Calculations on CuRuMo₆ in Pm3̄ with MACE-MPA-0 (machine-learned potential) yield a shear modulus (Hill average) of 82.75 GPa, a Young's modulus (Hill average) of 225.0 GPa, an elastic constant C11 of 428.4 GPa, an elastic constant C12 of 185.3 GPa, an elastic constant C44 of 63.69 GPa and a Poisson's ratio (Hill average) of 0.359.

Calculations on BiIn₂SbS₆ in Pmn2₁ (+1.5% (100) biaxial strain, out-of-plane dimension fixed) with r2SCAN meta-GGA yield a lowest optical phonon at the zone centre (negative if imaginary) of 21.15 cm⁻¹.

Calculations on BiIn₂LiI₆ in R3 with r2SCAN meta-GGA yield a lowest optical phonon at the zone centre (negative if imaginary) of 17.95 cm⁻¹.

Calculations on Mo3V in Cmcm with DFT (PBEsol) yield a bulk modulus of 260 GPa.

With AK13, we obtain for Sn₃ZrS₇Se in P3m1 an electron effective mass of 0.88 m_e.

Calculations on Si₃As₄ in Fd3̄m with HSE06 hybrid DFT yield a computed band gap of 0.00 eV.

With HSE06 hybrid DFT, we obtain for Ni₃Pt₃Co₃WMn₂ in P1̄ a density of states within about 0.4 eV of the Fermi level of 0.388 states/eV per atom, a spin polarisation near the Fermi level of 2.57 %, a largest spin moment on one atom of 4.192 μB and an energy of mixing from MnCoPtNi and WCoPtNi in the Pmmm structure of -93.00 meV/atom.

Calculations on GaFe₃ in Immm with r2SCAN meta-GGA yield a lowest optical phonon at the zone centre (negative if imaginary) of 137.2 cm⁻¹.

Calculations on MgBa₃Se₄ in Pm3̄m with PET-OMAD-S (machine-learned potential) yield a formation energy of -1.67 eV/atom.

Calculations on PbSnSTe in P2/m with r2SCAN meta-GGA yield a mean distance from S to its 6 nearest neighbours of 2.984 Å.

Calculations on InLiNa₂Br₂Cl₄ in P1 with r²SCAN+D3(BJ)-ATM yield a mean electronic relative permittivity of 2.782 and a long-wavelength refractive index (mean over directions) of 1.668.

Calculations on CoRh₃ in Pm3̄m with HISS (remark: doubtful) yield a volume of 14.0 Å³/atom.